Computed values

crystal & space group & case & theory & remark & result \\
\hline
GaNbO4 & I-4 & on the lattice of GaVO4 & HSE12 & - & theoretical smallest direct gap 7.142 eV \\
orthorhombic In2Ga2P3Sb & #35 & - & HSE06 & - & theoretical smallest direct gap 0.748 eV \\
tetragonal Sr2ScSbO6 & #87 & +0.8% biaxial strain in the (110) plane & PBEsol & - & theoretical band gap 3.6 eV \\
trigonal Ta2Ru & #164 & - & rev-vdW-DF2 & - & density of states within about 0.2 eV of the Fermi level 0.403 states/eV per atom \\
monoclinic BaHOAt & #12 & - & PBEsol & - & volume 28 Å³/atom \\
HgZnTe2 & P-4m2 & +3% biaxial strain in the (001) plane, other dimensions held & evGW@r²SCAN & - & theoretical band gap 0.7 eV \\
rhombohedral ScHfP2 & #166 & - & PET-OMAD-S (machine-learned potential) & - & lowest optical phonon at the zone centre (negative if imaginary) 161.9 cm⁻¹ \\
rhombohedral YC3O6H3 & #160 & - & HSE06+BSE & - & binding energy of the lowest direct exciton 2.344 eV; energy of the lowest bright exciton 5.120 eV; refractive index at 589 nm with excitons 1.782 \\
tetragonal Pb5S2Se3 & #139 & - & PET-OMAD-S (machine-learned potential) & - & elastic constant C44 10.23 GPa; Poisson's ratio (Hill average) 0.300; longitudinal speed of sound in a polycrystal 3.135 km/s; transverse speed of sound in a polycrystal 1.674 km/s; elastic Debye temperature 184.7 K \\
cubic Ca6ZrSe8 & #225 & at 1 GPa & r2SCAN & - & lattice constant a 11.70 Å; density 3.999 g/cm³; mean distance to the nearest neighbour 2.833 Å; shortest distance from Zr to its first shell of neighbours 2.730 Å; longest distance from Zr to its first shell of neighbours 2.730 Å; change in volume -2.059 % \\
half-Heusler TiIrAs & F-43m & - & LDA & - & theoretical band gap 0.7 eV \\
cubic TaAgCu4 & #216 & - & HSE06 & - & volume 13 Å³/atom \\
tetragonal NaAuS2 & #127 & - & r2SCAN & - & volume 22 Å³/atom \\
cubic Ni3InC & #221 & - & SevenNet-l3i5 (machine-learned potential) & - & volume 12 Å³/atom \\
trigonal CsGeSbI6 & #149 & at 3 GPa & PBEsol & without LO-TO splitting & top optical phonon 179 cm-1 \\
hexagonal CuInBi & #186 & - & HSE06 & - & bulk modulus 55 GPa \\